| Compound | Symmetry | System | Method | Calculated band gap [eV] |
|---|---|---|---|---|
| WMoS3Se | P3m1 | +2% biaxial strain in the (0001) plane | HSE06@PBE | 0.98 |
| PbSrHf2O6 | P4/mmm | at 3 GPa | HSE06@PBE | 4.66 |
| SnCdO2 | P4mm | - | LDA | 0.53 |
| Rb2Ge2Cl3Br3 | P-4m2 | - | rSCAN | 0.57 |
| ordered AlSe0.5S0.5 | - | two-dimensional (2D) nanosheet, strained +3% along both in-plane axes | HSE06@PBE | 2.68 |
| KCsTeCl6 | F-43m | under biaxial strain of +1.5% in the (111) plane | vdW-DF-C09 | 2.19 |
| InCuGdO4 | I4mm | - | LAK | 0.00 |
| In5GaAl2As6Sb2 | Pm | on the lattice of In5GaAl2P6Sb2 | LDA | 0.00 |